{"formula": "cubic RuSi (ruthenium silicide)", "sg": "Pm-3m, cubic", "case": "Sn solute, rich limits from the elemental reference phases or the onset of spontaneous vacancy formation, neglecting secondary compound phases", "xc": "DFT-r2SCAN", "remark": "this method missed its lab check; may not be converged with the cell's size; this route is in doubt", "equilibrium activation energy for diffusion by the Ru vacancy mechanism, relative to its most stable site (Ru-rich limit) [eV]": 7.07, "activation energy for Ru-vacancy-mediated diffusion at equilibrium under Si-rich conditions, referenced to the most stable site [eV]": 6.26}